HSE predicts that Al on Hf's site next to Ta on Hf's site in HfO2 (space group Pca21) (charge +1, spin 1/2, about C1 symmetry, nucleus: Hf with 7 O at 2.01 to 2.33 Å, 2.33 Å from the atom with the most spin) (remark: the electron may be partly the host's own; the isotropic part lacks core polarization) has a ¹⁷⁷Hf Fermi contact hyperfine interaction of -8.48 MHz and a ¹⁷⁷Hf dipolar HFC A_dip (A∥ = A_iso + 2A_dip) of -0.17 MHz.
r2SCAN on HSE06 geometries predicts that S_O in HfZrO₄ (HZO) (space group No. 7) (polar orthorhombic phase, Hf and Zr in alternate (001) planes, charge -1, spin 1/2, on the O site with 1 Hf and 2 Zr at a mean 2.11 Å, about C1 symmetry, nucleus: Hf with 7 O at 2.03 to 2.27 Å, 3.42 Å from the atom with the most spin) (remark: hardly checked against measurements for such a metal; the isotropic part lacks core polarization) has a ¹⁷⁷Hf Fermi contact hyperfine interaction of 5.78 MHz and a ¹⁷⁷Hf dipolar HFC A_dip (A∥ = A_iso + 2A_dip) of -0.38 MHz.